DFT results

[r²SCAN molecular dynamics] α-cristobalite SiO2(101) with 4.9 OCH3 per nm², recoil ejection of O(CH3) from the surface, kick along the outward normal to the group O(CH3) as a whole, which has 1 O-Si bond to the surface and whose O lies 1.83 Å below the highest atom, 1.63 nm² cell at 0 K, one trajectory after a recoil of 7.224 eV: height gain of the O(CH3) after 7.94 fs = 0.500 angstrom, height gain of the O(CH3) after 18.71 fs = 1.05 angstrom, height gain of the O(CH3) after 32.19 fs = 1.52 angstrom, height gain of the O(CH3) after 54.69 fs = 2.01 angstrom, height gain of the O(CH3) after 89.19 fs = 2.52 angstrom, height gain of the O(CH3) after 132.69 fs = 3.02 angstrom